Q: What does DFT-HSE06 give for BiIn2SbO8 (Immm, #71) (remark: doubtful: it includes the strain energy of another functional's geometry)?
A: The alloy formation enthalpy from the Cmmm parent compounds InBiO4 and InSbO4 is 1.698 meV/atom.

Task: estimate the DFT-PBEsol result for the (110) surface of Ba2CuZn (Amm2) (9.8 Å film).
Answer: γ_surf 0.50 J m-2

Q: What does DFT-HSE06 give for AlGa2In3Sb6 (Pmm2, #25)?
A: The calculated width of the largest electronic gap close to EF is 0.628 eV and the calculated energy separation between the highest filled and lowest empty states is 0.628 eV.

Task: estimate the DFT-HSE06 result for the (001) surface of Bi3GaO6 (P21/c) (4.1 Å film) (remark: doubtful: the cell's symmetry or starting geometry may have kept it from a lower structure).
Answer: electron affinity 2.60 eV

Q: What does PBEsol+DMFT give for a substitutional Ni impurity at the Si site (Ni_Si) in Si2CN4 (Aea2, #41) (12.5% Ni substitution)?
A: The maximum PM-phase persistent d-shell moment is 1.412 μ_B and the max. d-shell μ_inst is 1.761 μ_B.

Q: What does PBEsol+DMFT give for a substitutional W impurity at the Mo site (W_Mo) in VMoSe2Te2 (P3m1, #156) (1/4 substitution)?
A: The maximum PM-phase persistent d-shell moment is 0.724 μ_B and the max. d-shell μ_inst is 1.961 μ_B.

Task: estimate the OFR2 result for a neutral Ir-on-In antisite defect (Ir_In) (7-fold site) in In7Ir3 (Im-3m, #229) (40-atom supercell, Ir-rich conditions) (remark: doubtful: it includes the strain energy of another functional's geometry).
Answer: ΔEf 0.98 eV

Q: What does PET-OMat-S+D3(BJ) (machine-learned potential) give for Ba3ZnNi2O6 (C2)?
A: The transverse wave speed cT in a polycrystalline solid is 2.107 km/s and the Debye temperature from elastic constants is 274.9 K.